Simulation summary

the gas-phase dissociative electron attachment e⁻ + NbCl5(PH3) → NbCl5⁻ + PH3 was studied in ωB97M-V//ωB97X-D3(BJ) (remark: not checked against measurements; far from the other functionals), where its thermochemical onset at 0 K equals -2.88 eV.

Within HSE06 hybrid DFT, the F_{O}–Cl_{O} pair in monoclinic ZrO2 (in its lowest form at each charge) (remark: not checked against measurements) is found to have a lowest principal elastic dipole moment at charge 0 (positive sign: defect expands the lattice) of 3.3 eV, an intermediate eigenvalue of the elastic dipole tensor in charge state 0 (positive for lattice expansion) of 8.9 eV and an elastic dipole tensor, max. principal value (q = 0, > 0 for expansion) of 18.8 eV.